Computed values

Formula	Space group	Functional	ΔE_mix vs. Imm2 Ga5P2As3 and Imm2 In5P2As3 [meV/atom]
ordered In0.4Ga0.6P0.4As0.6	Cm, #8	PBE+D3(BJ)	14.03